r2SCAN predicts that an O atom (bonded to 1 Ga and 2 Zn; 2.81 Å from the defect) at interstitial H (charge +1; as a hydroxyl; nearest metals In at 2.3 Å, Zn at 2.4 Å, Zn at 2.4 Å, Ga at 2.7 Å and In at 2.8 Å) in a-InGaZnO₄ (cooling rate 3 K/ps) (remark: not checked against measurements; a learned potential made the glass; includes a lasting rearrangement of the glass; without the cell's charged background, about 0.2 eV higher per unit of positive charge; with the core hole its sign may differ) has an initial-state O 1s core-level binding energy shift relative to the O average in the defect-free film of -0.31 eV and an initial-state O 1s core-level binding energy shift relative to the same atom in the defect-free structure of -0.04 eV.